Calculated properties

Within r2SCAN+rVV10, dicarbonyl(methylcyclopentadienyl)(nitrosyl)molybdenum adsorbed on a full inhibitor layer of acetic acid (bound by AcOH + NH2* → C2H3O2* + NH3; 4.3 per nm²), less one molecule per cell, on amorphous Si3N4 film surface with NH2 and NH site densities of 4.3 and 4.3 nm⁻², respectively (1.16 nm² cell) (remark: not checked against measurements; one patch of a glass that a learned potential made; the slab has a lower form) is found to have an adsorption energy of the intact molecule, negative when bound of -0.86 eV.
Within ωB97M-V/C-PCM//B3LYP-D4, Si–Si bond scission by H2F3⁻ in water for the silicon model cluster Si(SiH3)(OH)2–SiH3 (3 further explicit waters, etchant at 1 mol/L, an alternative to the lowest path found, associative path) (remark: this method missed its lab check) is found to have a largest free energy barrier at 25 °C measured from the reactants or any preceding minimum of 65.6 kJ mol⁻¹.
The reaction O-H* + O-HfI3* → (O)2HfI2* + HI (later ligand exchange; following O-H* + HfI4 → O-HfI3* + HI; the grafted Hf is bonded to one O and one OH of the surface) on amorphous SiO2 with 4.1 OH per nm² (1.45 nm² cell) was studied in transition-state theory on r2SCAN+rVV10 (remark: this method missed its lab check on barriers; one patch of a glass that a learned potential made; the products lie above the transition state), where its log₁₀ of the first-order rate constant for barrier crossing at 100 °C, in s⁻¹ equals 7.7, its log₁₀ of the first-order rate constant for barrier crossing at 200 °C, in s⁻¹ equals 8.9, its log₁₀ of the first-order rate constant for barrier crossing at 300 °C, in s⁻¹ equals 9.6 and its log₁₀ of the first-order rate constant for barrier crossing at 400 °C, in s⁻¹ equals 10.2.
the gas-phase reaction RuCpCl(CO)2 → RuCl(CO)2 + Cp was studied in r2SCAN-D4//PBE0-D3(BJ) (remark: not checked against measurements), where its bond dissociation enthalpy, ΔH_298 equals 317.8 kJ mol⁻¹.
Within LAK on r2SCAN geometries, an In atom (bonded to 6 O; 3.39 Å from the defect) at an O vacancy holding two H (charge 0; as two H on metals; the missing O was bonded to 4 In; nearest metals In at 2.1 Å, In at 2.1 Å, In at 2.3 Å, In at 2.5 Å and In at 3.5 Å) in a-InZnO (In:Zn = 1:1) (remark: such values missed their lab check, which had only other elements; a learned potential made the glass; includes a lasting rearrangement of the glass) is found to have a ¹¹⁵In quadrupole coupling C_Q (eQV_zz/h) of -259 MHz.
A metal with a share of the trapped electrons at interstitial H (charge -1; with two electrons trapped on metals) in low-density amorphous InGaZnO4 (4.75 g/cm³) was studied in r²SCAN (remark: such values missed their lab check; a learned potential made the glass; some sites may ionize in a larger cell; most sites include a lasting rearrangement of the glass; most sites are probably less stable than at charge +1), where its average magnitude of C_Q(⁷¹Ga) over 5 such Ga sites equals 21.2 MHz, its minimum absolute ⁷¹Ga quadrupolar coupling constant C_Q among 5 sites where that atom is Ga equals 17.3 MHz, its max abs(C_Q) of ⁷¹Ga for 5 sites with Ga as that atom equals 24.7 MHz and its ⁷¹Ga NMR C_Q magnitude spread (1σ, 5 sites where that atom is Ga) equals 3.2 MHz.
Within r2SCAN+rVV10, a free-standing (110) film of 5 cation layers cut from zinc blende (F-43m) GaN (indexed on a 4.5 × 4.5 × 4.5 Å cell, bare) (remark: not checked against measurements; the k-mesh can miss a band edge) is found to have an ionization energy averaged over both surfaces of 5.97 eV, a mean electron affinity of the two faces of 4.13 eV and a calculated VBM–CBM gap (counting any surface states) of 1.84 eV.
Within rev-vdW-DF2, N transfer from adsorbed HfNBr2 to the Hf/N-terminated HfN(100) surface to give HfBr2* and N* is found to have a breaking Hf-N bond distance at the TS of 2.86 Å, an imaginary frequency of the transition state (magnitude, rigid slab) of 83 cm^-1, a net charge on the adsorbate at the saddle point (Bader partitioning) of -1.38 e and a zero-point energy correction to the forward activation energy of -0.04 eV.
Within rev-vdW-DF2//r2SCAN+rVV10, the reaction [C5H7O2]* + Mo(PhEt)2 → [C5H7O2]Mo(PhEt)* + PhEt (Mo(PhEt)2 = bis(ethylbenzene)molybdenum) at a full inhibitor layer of acetylacetone (enol) (bound by Hacac → C5H7O2* + ½ H2; 3.4 per nm²) on clean TiN(100) (1.78 nm² cell) (remark: not checked against measurements; a higher saddle may lie on the way; from a constrained structure, not a true saddle) is found to have an E_TS − E(separated reactants) of 3.91 eV and an activation energy E_a referenced to the adsorbed state of 4.50 eV.
a free-standing (011) film of 7 cation layers cut from polar orthorhombic (Pca21) Hf0.5Zr0.5O2 (polar axis c, Hf and Zr in alternate planes, bare) was studied in LDA on r2SCAN+rVV10 geometries (remark: not checked against measurements; it may have no barrier to the lower form; only metastable), where its vacuum-level shift on going from the negatively to the positively polarised face equals -1.66 eV.
Within one-shot HSE06 on r2SCAN+rVV10 orbitals and geometries, a free-standing HfO2 slab (parent phase: monoclinic P21/c, orientation: (110), cation layers: 8) (with 1 × (O replaced by 2 Cl) on each face per 38 Å² cell) (remark: not checked against measurements) is found to have a specific surface energy (mean of both faces, relative to the crystal and free HCl and H2O at 0 K) of 0.62 J m⁻², an E_rel w.r.t. bulk monoclinic P21/c, HCl(g) and H2O(g) at 0 K of 181.9 meV per cation, a total-energy change per oxygen atom of the bare film replaced by 2 Cl, with uptake of HCl and release of H2O (exothermic if negative) of -2.128 eV and an IP − IP_bare (each from the bulk valence band edge and averaged over both faces) of 2.66 eV.
Within r2SCAN+rVV10, one Mo atom adsorbed on 2% biaxially tensile-strained free-standing monolayer h-BN with a single B vacancy (where it lands, in a periodic sheet of 71 atoms) is found to have a HOMO energy relative to the vacuum level on the atom's side of -4.41 eV and a LUMO energy relative to the vacuum level on the atom's side of -1.89 eV.